The (0001) surface of Ag3Zn3In (P63/m) (9.3 Å film) was studied in hybrid DFT (HSE06) (remark: doubtful), where its density of states within about 0.2 eV of the Fermi level equals 0.321 states/eV per atom.

Within DFT-LDA, the (100) surface of Ca5LaN4 (C2/m) (15.2 Å film) is found to have a surface energy of 0.68 J/m².

As substituting for P (4-fold site) in UCuP2 (I4/mmm) (25% As) was studied in PBEsol+SOC (remark: doubtful), where its density of states within about 0.4 eV of the Fermi level equals 1.273 states/eV per atom, its net spin moment of the cell equals 2.168 μB, its largest spin moment on one atom equals 1.074 μB and its largest orbital moment on one atom, in size equals 1.357 μB.

the (11-20) Cd4HgS4Se surface (#160) (t_film = 6.2 Å) was studied in HISS+SOC, where its calculated smallest direct gap equals 2.754 eV.

the (010) TiAlNb2C4 surface (#12) (t_film = 7.7 Å) was studied in r²SCAN+SOC, where its surface energy equals 3.33 J/m².

The (100) surface of Ta5Co (C2/m) (4.8 Å film) was studied in DFT (r2SCAN) (remark: doubtful: it includes the strain energy of another functional's geometry), where its surface energy equals 2.93 J/m².

Si35C33O2 (#143) (well-separated dopants) was studied in DFT (r2SCAN) (remark: doubtful: the reference from which the result counts may be unsound), where its interaction energy of the pair (negative for attraction) equals 0.867 eV.

Within r²SCAN+SOC, the (110) AgCu2 surface (#139) (t_film = 9.6 Å) (remark: doubtful: it includes the strain energy of another functional's geometry) is found to have a surface energy of 1.32 J/m².